Computed values

Task: estimate the PET-OMat-S (machine-learned potential) result for Cu(Mn) in monoclinic MgMnSeTe [Pm, #6] (sublattice concentration 1/8).
Answer: substitution energy E_sub -0.05 eV